compound & case & functional & remark & result \\
\hline
the aqueous cleavage of the Si-N bond of Si(NH2)2(OH)-NHSiH3 (a cluster model of silicon nitride) by acid hydrolysis with H3O⁺ & 2 further explicit waters, etchant at 1 mol/L, associative path & PBE0-D3(BJ)/SMD//B3LYP-D4 & this method missed its lab check & ΔG(TS4) vs. separated reactants (2 H transfers, 25 °C) -23.6 kJ/mol; Gibbs free energy of the fourth intermediate (adduct) relative to the separated reactants at 25 °C -82.4 kJ/mol; ΔG of TS5 (Si–N cleavage) vs. separated reactants at 25 °C -63.3 kJ/mol; G(product complex) − G(separated reactants) at 25 °C -121.2 kJ/mol \\
Si–O bond cleavage in the aluminum silicate cluster model SiF$_3$–OAl(OH)$_2$(H$_2$O) by F⁻ in aqueous solution & 3 additional explicit H₂O, etchant at 1 mol L⁻¹, associative reaction path & PBE0-D3(BJ)/SMD//B3LYP-D4 & this method missed its lab check; in ωB97M-V/SMD it lies below a neighboring minimum, so is no barrier from that side; includes the metal's uptake of water; the metal may hold too few waters; forms with a further bridge, which can be much lower, were left out & ΔG(isolated reactants → H-transfer TS4) at 25 °C -24.0 kJ/mol \\